DFT results

BEEF-vdW gives Au$_3$AgCu$_2$ (#123) a computed E$_g$ of 0.00 eV.